formula & symmetry & case & theory & result \\
\hline
orthorhombic PdNiSi$_2$(010) slab & Pmn2$_1$, orthorhombic & 16.1-Å-thick slab & DFT-LDA & D(E) averaged from about 0.2 eV below to about 0.2 eV above E$_F$ 0.396 states/eV per atom \\
trigonal Pb$_2$SnS$_2$Se(11$\bar{2}$0) slab & P3m1, trigonal & 6.4-Å-thick slab & DFT-LDA & EA 4.21 eV \\